Simulation summary

With HSE06 on r2SCAN geometries, we obtain for InP (F-43m) with Sc on 6.25% of the In sites (1.2×10²¹ cm⁻³) (periodic array of neutral dopants, at the undoped r2SCAN+rVV10 lattice, no spin-orbit coupling) (remark: not checked against measurements) a mean energy of the third-lowest Sc d level in the conduction band (above the valence band edge) of 4.97 eV, a bottom of the third-lowest Sc d level in the conduction band (above the valence band edge) of 4.89 eV, a top of the third-lowest Sc d level in the conduction band (above the valence band edge) of 5.05 eV, a filling of the third-lowest Sc d level in the conduction band of 0.0 % and a share on Sc of the third-lowest Sc d level in the conduction band of 26 %.
Calculations on the reaction I* + H* → HI(g) (recombinative desorption) at two neighbouring top atoms (Ge-I and Ge-H) on H-covered Ge(111) surface, apart from the reacting sites (surface supercell of 1.25 nm²) with HSE06-D3(BJ)//r2SCAN+rVV10 (remark: r2SCAN+rVV10 missed its lab check on barriers; no saddle was found) yield an activation energy E$_a$ of 2.86 eV.
With ωB97M-V//ωB97X-D3(BJ), we obtain for the gas-phase ion-pair formation e⁻ + TaO(OH)(OtBu)2 → Ta(OH)(OtBu)2⁺ + O⁻ + e⁻ (remark: not checked against measurements) a 0 K thermochemical limit for the reaction of 12.04 eV.
With BEEF-vdW on rev-vdW-DF2 geometries, we obtain for an ordered monolayer of the amine C12H27N (R-NH2 → RNH2*, R = dodecyl) on clean Pt(111) (3.75 molecules/nm², 1 per cell) (remark: this kind of calculation missed its lab check; such changes were mostly too negative) a work function change upon coating of -3.09 eV.
With LAK with a full core hole on r2SCAN geometries, we obtain for an O atom (neighbours Zn at 1.92 Å (which has 4 O), Zn at 1.93 Å (4 O), Zn at 2.02 Å (3 O), Zn at 2.06 Å (5 O); 3.53 Å from the defect) at an O vacancy (charge 0; the missing O was bonded to 1 Ga and 3 Zn; nearest metals Zn at 1.7 Å, Zn at 1.8 Å, Zn at 1.9 Å, Ga at 3.0 Å and Zn at 3.2 Å) in amorphous GaZnO_x (Ga/Zn = 1/2) (spectrum broadened by 1 eV, photon energies calibrated using the experimental ZnO peak) (remark: such values missed their lab check; a learned potential made the glass; includes a lasting rearrangement of the glass) a leading-edge position of the O K-edge XAS at σ$_{abs}$ = 0.25 Mb of 531.72 eV, an O K-edge XAS intensity-weighted average energy (IWAE, 528–548 eV) of 538.60 eV, an O K-edge XAS peak position (1st of 2 peaks) of 537.0 eV and an O K-edge NEXAFS peak energy (2nd peak out of 2) of 545.7 eV.
Calculations on the protonolysis reaction MoO$_2$(CH$_3$O)Cl(g) + CH$_3$OH(g) → MoO$_2$(CH$_3$O)$_2$(g) + HCl(g) with r2SCAN-D4//ωB97X-D3(BJ) (remark: the same calculation in ωB97M-V missed its lab check on activation energies; the saddle lies below the separated products) yield an enthalpic barrier at 298 K from infinitely separated reactants along the singlet reaction path of 10.4 kJ/mol.
Calculations on the P-F pair (P$_\text{Si}$–F$_\text{O}$) in zircon-type HfSiO$_4$ (charge -4, C1 symmetry, local vibrational mode: the 3rd highest of 3, mostly of atoms other than the defect's P and F, in a phonon gap) with r2SCAN meta-GGA (remark: its lab check passed, but had no case like this; may lie within the host's longitudinal optical band) yield a harmonic vibrational wavenumber of 701 cm⁻¹.
Calculations on Sn on Sb's site in Al8SbAs7 (F-43m) (an ordered alloy) with DD-RSH-CAM (remark: a lower state may be missing; this method missed its lab check on levels) yield a PL band width W(300 K) for electron capture by the 0 state of 0.32 eV.
With HSE06 hybrid DFT, we obtain for interstitial Fe in zinc-blende CdS (F-43m) a shortest Fe–S separation, defect charge +2 of 2.40 angstrom and a shortest Fe–S separation, defect charge +1 of 2.28 angstrom.
With r2SCAN meta-GGA, we obtain for interstitial N in monoclinic ZrO2 (P21/c) (net spin 1 μB at charge 0 and 0 μB at charge -1, in a metastable form at charge 0) (remark: one charge is never the lowest (negative U); the host also self-traps holes; such energies were too low in their lab check) a photon energy of vertical emission on hole capture at charge -1, if radiative of 0.46 eV and an optical ionization energy (vertical) for hole detrapping from charge 0 of 3.17 eV.
Calculations on an F atom (bonded to B; one of 3 alike) of intact adsorbed BF3 on hydroxylated anatase TiO2(001), with 4.7 terminal OH per nm² (coverage 0.78 per nm²) with PBEsol ΔSCF on r2SCAN+rVV10 geometries (remark: not checked against measurements; the real surface's full reconstruction is left out) yield a F 1s BE shift (reference: F attached to B in BF$_3$ vapor) of -3.71 eV.
With r2SCAN meta-GGA, we obtain for an O atom (bonded to 1 Ga and 3 Zn at 1.94 to 2.14 Å) in amorphous GaZnO_x (Ga/Zn = 1/5) (pristine structure from quench run 6) (remark: such values missed their lab check; a learned potential made the glass) a C_Q(¹⁷O) of 2.18 MHz and an electric field gradient asymmetry parameter of 0.75.